{"compound": "otherwise bare Si(001)-2×1 with one Ge atom in the nearest like top site that isn't bonded to the site", "system": "reaction SiH2Cl* → SiH2* + Cl* (decomposition of an adsorbed fragment; the group's Cl moves to a surface Si atom that is three or more bonds from its site, and its Si atom bonds to a surface Si atom that is two bonds from its site) at the two atoms of one dimer (Si-SiH2Cl and Si-Cl), slab model with a 2.36 nm² lateral cell", "method": "rev-vdW-DF2//r2SCAN+rVV10", "remark": "not checked against measurements; a state with two lone dangling bonds may have a lower, spin-polarized form; the reference surface relaxed to a lower form", "reaction energy [eV]": -0.29}
{"compound": "hydrogenated amorphous silicon, with 10% H (modelled as H12Si108)", "system": "reaction Si-H + HBr → Si-Br + H2 of one molecule with one Si-H bond, at one 1.5 Å bond picked for a low product, with the attacked Si bonded to 1 H and 3 Si, and the leaving H to 1 Si", "method": "r2SCAN+rVV10", "remark": "this method missed its lab check on reaction energies; a learned potential made the glass; some cells of the glass have a lower form", "reaction energy (from the free gas and the empty glass, with the by-product removed to the gas, negative if favourable) [eV]": -0.99}
{"compound": "bare anatase TiO2 (001) slab", "system": "etch step ClF3(g) → ClF (near the surface, with no covalent bond to it) + 2 F (each on 1 Ti), with the surface's O-O formed, and Ti-O parted (ClF3 breaking its Cl-F bond), periodic surface cell, 1.28 nm² in area", "method": "HSE06-D3(BJ)//r2SCAN+rVV10", "remark": "not checked against measurements; other bonds change too; the surface is metastable, as it has a lower form", "reaction energy (from the separated reactants to the product) [eV]": -3.42}
{"compound": "breakdown of Ir(CH2CHCH2)(CO) already adsorbed on iridium (100) into Ir(CH2CHCH2)* and CO*", "method": "r2SCAN+rVV10//rev-vdW-DF2", "remark": "this method puts whole depositions too far uphill", "reaction energy (each species adsorbed separately) [eV]": -0.08}
{"compound": "CF2O(ads) → CF2(ads) + O(ads) on the Rh(100) surface", "method": "optB88-vdW//rev-vdW-DF2", "remark": "not checked against measurements", "reaction energy (each species adsorbed separately) [eV]": -0.09}
{"compound": "the reaction cyclo[CH(CH3)CH2N(CH3)2SiHO]* → SiHOCH(CH2N(CH3)2)(CH3)* on Ni(111)", "method": "rev-vdW-DF2", "remark": "not checked against measurements", "reaction energy (each species adsorbed separately) [eV]": 0.27}
{"compound": "α-quartz SiO2(0001) with 9.7 F per nm²", "system": "etch step (*O)SiF3 + CH3F(g) → *OCH3 + SiF4(g) (CH3F breaking the last Si-O back bond; once the site has reacted with 1 HF), 1.44 nm² cell", "method": "r2SCAN+rVV10", "remark": "not checked against measurements; other bonds change too", "reaction energy (from the separated reactants to the separated products) [eV]": -0.12, "reaction energy (from the separated reactants to the adsorbed products, before desorption) [eV]": -0.46, "desorption energy of the gaseous product [eV]": 0.35}
{"compound": "SiH2Cl2* → SiH2Cl* + Cl* step on NiSi(111) with Ni/Si termination and a dmap precoverage of 1.9 nm⁻²", "system": "1.54 nm² cell, dmap: 1-dimethylamino-2-propoxide", "method": "r2SCAN+rVV10//rev-vdW-DF2", "remark": "not checked against measurements; an adsorbed state may be short-lived; only a state on top of the layer, and a chemisorbed one may have been missed; the layer has a lower arrangement that the search missed", "reaction energy (each species adsorbed separately) [eV]": -1.54}
{"compound": "breakdown of CH2C(O)CHC(CH)O already adsorbed on platinum (111) into CH2C(O)CHCO* and CH*", "method": "RPBE//rev-vdW-DF2", "remark": "not checked against measurements", "reaction energy (each species adsorbed separately) [eV]": -0.70}
{"compound": "elementary step SiBrN(CH3)2* + * → N(CH3)2* + SiBr* on Si-terminated Mo5Si3(110)", "method": "r2SCAN+rVV10//rev-vdW-DF2", "remark": "not checked against measurements", "reaction energy (each species adsorbed separately) [eV]": -0.38}
{"compound": "amorphous InGaZnO4 with 6.9 OH/nm²", "system": "reaction O-H* + O-GaMe2* → (O)2GaMe* + CH4 (later ligand exchange; following O-H* + GaMe3 → O-GaMe2* + CH4; the grafted Ga is bonded to two O of the surface), slab model with a 1.16 nm² lateral cell", "method": "ωB97M-V//r2SCAN+rVV10", "remark": "not checked against measurements; one patch of a glass that a learned potential made", "reaction energy (to the separated products, at the best site found) [eV]": 0.01}
{"compound": "hydroxylated bixbyite In2O3(111) surface with a bridging OH density of 3.4 nm⁻²", "system": "reaction O-H* + O-GaMe2* → (O)2GaMe* + CH4 (later ligand exchange; following O-H* + GaMe3 → O-GaMe2* + CH4; the grafted Ga is bonded to one O and one OH of the surface), slab model with a 1.78 nm² lateral cell", "method": "RPBE//r2SCAN+rVV10", "remark": "not checked against measurements", "reaction energy (to the separated products, at the best site found) [eV]": -0.08}
{"compound": "reaction SiH3CH3* → CH3* + SiH3* on Si-terminated tetragonal MoSi2(112) precovered with 6.5 CH3 per nm²", "system": "slab area 1.24 × 10⁻¹⁴ cm² per cell", "method": "r2SCAN+rVV10//rev-vdW-DF2", "remark": "not checked against measurements; the surface itself rearranges; the layer rearranges into a lower form than its reference; the layer rearranges into a higher form than its reference, and a lower one may exist; the layer has a lower arrangement that the search missed; may include a further rebuilding of the surface", "reaction energy (each species adsorbed separately) [eV]": 0.68}
{"compound": "hydroxylated wurtzite ZnO(10-10), with 3.0 terminal OH, 3.0 bridging OH and 3.0 H2O per nm²", "system": "etch step *Zn + *OH + HBr(g) → *Zn-Br + H2O(g) (HBr turning OH into H2O), simulation box with 1.34 nm² in-plane area", "method": "RPBE//r2SCAN+rVV10", "remark": "not checked against measurements", "reaction energy (from the separated reactants to the separated products) [eV]": -0.91, "reaction energy (from the separated reactants to the adsorbed products, before desorption) [eV]": -0.96, "desorption energy of the gaseous product [eV]": 0.05}
{"compound": "TeO2 glass", "system": "reaction Te-O + HF → Te-F + H-O of one molecule with one Te-O bond, site selected as typical, Te–O distance 1.91 Å, first shell of 3 O for the attacked Te and 2 Te for the leaving O, Te–O–Te = 131°", "method": "r2SCAN on r2SCAN+rVV10 geometries", "remark": "the same calculation in r2SCAN+rVV10 missed its lab check on reaction energies; a learned potential made the glass; the molecule splits at another bond first; the attacked bond doesn't fully break", "reaction energy (from the free gas and the empty glass, negative if favourable) [eV]": -0.07}
{"compound": "As2Se3 glass", "system": "reaction As-As + H2 → As-H + H-As of one molecule with one As-As bond, reacting bond 2.54 Å long, chosen for a low transition-state energy, attacked atom As bonded to 2 Se and 1 As, leaving atom As bonded to 2 Se and 1 As, angles 84° and 99° to the bond", "method": "PBE0-D3(BJ) on r2SCAN+rVV10 geometries", "remark": "the same calculation in r2SCAN+rVV10 missed its lab check on reaction energies; a learned potential made the glass", "reaction energy (from the free gas and the empty glass, negative if favourable) [eV]": 0.64}
{"compound": "reaction NiCl2* → NiCl* + Cl* on Ni-terminated δ-Ni2Si(100) (axes b < a < c) precovered with 13.4 Si per nm²", "system": "slab area 1.05 × 10⁻¹⁴ cm² per cell", "method": "optB88-vdW//rev-vdW-DF2", "remark": "this method puts whole depositions too far uphill; the surface itself rearranges; it may split as it lands", "reaction energy (each species adsorbed separately) [eV]": -0.60}
{"compound": "reaction Ti(CH3)(Cp)* → Ti(CH3)* + (Cp)* on Si/Ti-terminated C54-TiSi2(131) (axes a < b < c)", "method": "r2SCAN+rVV10//rev-vdW-DF2", "remark": "this method puts whole depositions too far uphill", "reaction energy (each species adsorbed separately) [eV]": 0.97}
{"compound": "AlH(CH3)2* → AlH(CH3)* + CH3* on N(CH3)2-precovered (4.3 nm⁻²) Al/Sc-terminated Al3Sc(111)", "system": "slab area 1.16 × 10⁻¹⁴ cm² per cell", "method": "RPBE//rev-vdW-DF2", "remark": "this method puts whole depositions too far uphill; the layer rearranges into a higher form than its reference, and a lower one may exist", "reaction energy (each species adsorbed separately) [eV]": -0.17}
{"compound": "the reaction Al(hfac)(CH3)2* → Al(CH3)2* + hfac* on Al/Cu-terminated η2-CuAl(001) (axes b < c < a)", "system": "hfac: hexafluoroacetylacetonate", "method": "optB88-vdW//rev-vdW-DF2", "remark": "this method puts whole depositions too far uphill", "reaction energy (each species adsorbed separately) [eV]": 0.83}
{"compound": "the reaction CHCCHCC* → CCCHCC* + H* on Al/Co-terminated CoAl(110) precovered with 4.4 O per nm²", "system": "0.91 nm² cell", "method": "RPBE//rev-vdW-DF2", "remark": "not checked against measurements; the layer rearranges into a lower form than its reference", "reaction energy (each species adsorbed separately) [eV]": -0.12}
{"compound": "reaction Ru(dmbd)* → Ru(CH3C(CH)C(CH2)CH3)* + H* on Al/Ru-terminated RuAl(110)", "system": "dmbd: 2,3-dimethylbutadiene", "method": "rev-vdW-DF2", "remark": "this method puts whole depositions too far uphill", "reaction energy (each species adsorbed separately) [eV]": -0.17}
{"compound": "the reaction C2H4* → CH2CH* + H* on Al-terminated D023-ZrAl3(110)", "method": "r2SCAN+rVV10//rev-vdW-DF2", "remark": "not checked against measurements", "reaction energy (each species adsorbed separately) [eV]": 0.21}
{"compound": "(0001) surface of fluorinated α-Al2O3, 15.3 F atoms/nm²", "system": "ligand transfer F* + Al(CH3)3 → CH3* + AlF(CH3)2, which hands CH3 to a top Al atom (originally bonded to 3 O and 3 F; already with 1 CH3 in place of as many F), periodic surface cell, 1.37 nm² in area", "method": "RPBE//r2SCAN+rVV10", "remark": "not checked against measurements; a surface atom is also pulled from its site; other bonds change too; the product has a lower form", "reaction energy (from the separated reactants to the separated products) [eV]": 1.52, "desorption energy of the gaseous product [eV]": 0.89}
{"compound": "dissociation of SiH3N(C(CH3)(NCH3))(CH3)* into SiH2N(C(CH3)(NCH3))(CH3)* and H* on Co/Si-terminated CoSi2(110)", "method": "RPBE//rev-vdW-DF2", "remark": "not checked against measurements", "reaction energy (each species adsorbed separately) [eV]": -1.25}
{"compound": "the reaction iPr-amd* → CH3CH(CH3)NC(CH3)N* + CH3CHCH3* on Al/Cu-terminated θ-CuAl2(101)", "system": "iPr-amd: N,N'-diisopropylacetamidinate", "method": "optB88-vdW//rev-vdW-DF2", "remark": "not checked against measurements", "reaction energy (each species adsorbed separately) [eV]": -0.50}
{"compound": "amorphous Nb2O5", "system": "reaction Nb-O + CH3OH → Nb-OCH3 + H-O of one molecule with one Nb-O bond, mean over 3 typical bonds", "method": "r2SCAN on r2SCAN+rVV10 geometries", "remark": "the same calculation in r2SCAN+rVV10 missed its lab check on reaction energies; a learned potential made the glass; the search is unsure in glasses with a metal; at some sites the attacked bond doesn't fully break; the search may have missed a lower form; at some sites it includes a lasting rearrangement of the glass", "reaction energy (from the free gas and the empty glass, negative if favourable) [eV]": 0.71}
{"compound": "bare Co(0001) facet", "system": "reaction AlMe3 → AlMe2* + Me* (dissociative adsorption), slab model with a 0.84 nm² lateral cell", "method": "RPBE//r2SCAN+rVV10", "remark": "not checked against measurements; other bonds change too", "reaction energy (from the separated reactants to the product) [eV]": -0.64}
{"compound": "reaction Al(CH3CH(CH2)CH3)(acac)* → Al(CH3CH(CH2)CH3)* + acac* on Al-terminated NiAl(100)", "system": "acac: acetylacetonate", "method": "RPBE//rev-vdW-DF2", "remark": "this method puts whole depositions too far uphill", "reaction energy (each species adsorbed separately) [eV]": -0.21}
{"compound": "N2O* dissociation to N2* + O* on Cl/Ru(0001) with 5.9 Cl atoms/nm²", "system": "slab area 1.02 × 10⁻¹⁴ cm² per cell", "method": "optB88-vdW//rev-vdW-DF2", "remark": "not checked against measurements", "reaction energy (each species adsorbed separately) [eV]": -3.02}
{"compound": "NH2/NH-terminated β-Si3N4(0001) (6.0 and 6.0 nm⁻², respectively)", "system": "etch step ClF3(g) → ClF2 (near the surface, with no covalent bond to it) + F (held as an anion, near the surface but with no covalent bond to it), with none of the surface's bonds parted (the first reaction of ClF3 near the Si-N back bond (to *NH) of (*N)2(*NH)SiF), periodic surface cell, 1.50 nm² in area", "method": "rev-vdW-DF2//r2SCAN+rVV10", "remark": "not checked against measurements; the gas has taken charge in one state, which semilocal DFT tends to put too low", "reaction energy (from the separated reactants to the product) [eV]": -0.84}
{"compound": "(001)-oriented SnF4 surface", "system": "ligand transfer F* + Sn(acac)2 → acac* + SnF(acac), which hands acac to a top Sn atom (originally bonded to 6 F), periodic surface cell, 1.65 nm² in area", "method": "RPBE//r2SCAN+rVV10", "remark": "not checked against measurements", "reaction energy (from the separated reactants to the separated products) [eV]": -0.40, "reaction energy (from the separated reactants to the adsorbed products, before desorption) [eV]": 0.12, "desorption energy of the gaseous product [eV]": -0.52}